Calculated properties

At the r2SCAN+rVV10 level, Cs2Mg3SnAs4 (space group Cm) shows a ratio of bulk modulus to shear modulus of 1.60, a longitudinal sound velocity vL of 3.86 km/s, a shear wave velocity of 2.25 km/s, an average elastic wave velocity vm of 2.50 km/s, a Debye temperature (ΘD) of 240 K and an amorphous limit of the lattice thermal conductivity of 0.48 W/(m K).
According to r2SCAN, K2CeNpN4 (space group P2/m) has a formation enthalpy of -1.1 eV/atom.
At the r2SCAN level, orthorhombic SrCa₂Au₆ (space group Immm) (remark: elastically unstable) shows an elastic tensor component C11 of 58.1 GPa, an elastic tensor component C12 of 46.6 GPa, an elastic tensor component C13 of 39.1 GPa, an elastic tensor component C22 of 101 GPa, an elastic tensor component C23 of 51.6 GPa and an elastic tensor component C33 of 137 GPa.
According to r2SCAN, orthorhombic IrPdSn₂ (space group Pmc2₁) has a reflectivity (450 nm) of 48 %, a reflectivity (550 nm) of 51 %, a reflectivity (633 nm) of 57 % and a reflectivity (650 nm) of 57 %.